Calculated properties

[DFT (PBEsol)] Fe5CoPd2Pt2 [Pmm2]: formation energy = -0.07 eV/atom
[HSE06 hybrid DFT] CaCo2Sb2 [I4/mmm], (101) surface, 11.8 Å film: work function = 5.14 eV
[HSE06 hybrid DFT] Ag8Al3 [C2/m], neutral Al vacancy (next to 12 Ag), 33-atom cell: density of states within about 0.4 eV of the Fermi level = 0.246 states/eV per atom
[DFT (PBEsol)] orthorhombic Cr1 Mg3 N4 [Pmn2_1, No. 31]: shear modulus (Hill average) = 53.47 GPa, Young's modulus (Hill average) = 141.1 GPa, Poisson's ratio (Hill average) = 0.319